First-principles data

r2SCAN + SOC predicts that DyAgTe2 in P-421m (remark: The undoped crystal's own electrons and holes change the coefficient by 10 μV/K or more up to 10¹⁸ per cm³ at 900 K, and the second set's often at heavier doping and lower temperature too. Those values hang on the gap, and on giving electrons and holes the same relaxation time. r2SCAN usually makes a gap too narrow. In the DFT code and without spin-orbit coupling, HSE06 gives these bands a gap of 1.42 eV) has a undoped Seebeck coefficient (a, 600 K) of 390 μV/K, a undoped Seebeck coefficient (a, 900 K) of 275 μV/K, a undoped Seebeck coefficient (c, 600 K) of -231 μV/K and a undoped Seebeck coefficient (c, 900 K) of -198 μV/K.
r2SCAN + SOC gives MgBeSn2P4 in I-4, tetragonal a undoped conductivity over relaxation time (a, 900 K) of 0.0017 ×10¹⁸ per Ω m s and a undoped conductivity over relaxation time (c, 900 K) of 0.00095 ×10¹⁸ per Ω m s.
HSE06 + SOC predicts that holes in Na2UW2O10 in P-1, triclinic (remark: The holes are so heavy that they may hop rather than move in bands, which the calculation assumes) has a Seebeck coefficient at 900 K (doping 1e+18 per cm³) of 769 μV/K, a Seebeck coefficient at 900 K (doping 1e+19 per cm³) of 570 μV/K, a Seebeck coefficient at 900 K (doping 1e+20 per cm³) of 372 μV/K and a Seebeck coefficient at 900 K (doping 1e+21 per cm³) of 174 μV/K.
r2SCAN+rVV10 predicts that chalcopyrite AgInSe2 has a mean on site force constant (Ag) of 49 N/m, a mean on site force constant (In) of 137 N/m and a mean on site force constant (Se) of 121 N/m.